DFT results

r2SCAN+U run on Li2Mn(CO3)(PO4) in P-1 finished: calculated density = 2.85 g/cm³, decomposition energy (negative if stable) = 16 meV per atom
r2SCAN meta-GGA run on MnGe₂ in I4/mcm finished: calculated density = 7.28 g/cm³, decomposition energy (negative if stable) = 172 meV per atom, atomisation energy per atom = 3.59 eV/atom, density of states at the Fermi energy = 0.46 per eV per atom
r2SCAN meta-GGA run on Ca₃Si₈P₁₄ in P2₁/c finished: calculated density = 2.51 g/cm³, decomposition energy (negative if stable) = -10 meV per atom, atomisation energy per atom = 4.13 eV/atom
r2SCAN meta-GGA run on SnHgLi₂Se₄ in I4̄2m finished: calculated density = 5.13 g/cm³, decomposition energy (negative if stable) = -15 meV per atom, atomisation energy per atom = 2.93 eV/atom; vs observed: SnHgLi2Se4 (Pmn21): density = 5.219 g/cm³ (single crystal, calculated from X-ray cell)
r2SCAN meta-GGA run on ZnInAlO4 in Cmcm finished: calculated density = 5.59 g/cm³, decomposition energy (negative if stable) = 92 meV per atom, atomisation energy per atom = 4.94 eV/atom
r2SCAN+rVV10 run on GaCoFe₃ in Cm finished: calculated density = 8.32 g/cm³, decomposition energy (negative if stable) = 59 meV per atom, atomisation energy per atom = 4.68 eV/atom, density of states at the Fermi energy = 0.45 per eV per atom
r2SCAN+rVV10 run on As in I2₁3 finished: calculated density = 5.30 g/cm³, decomposition energy (negative if stable) = 37 meV per atom, atomisation energy per atom = 3.02 eV/atom; vs observed: As (R-3m): cohesive energy = 290 kJ/mol (standard atomisation enthalpy); As (grey, R-3m): density = 5.73 g/cm³ (293 K)
r2SCAN+rVV10 run on MnLiO₄ in P2₁/c, no spin finished: calculated density = 3.00 g/cm³, atomisation energy per atom = 4.27 eV/atom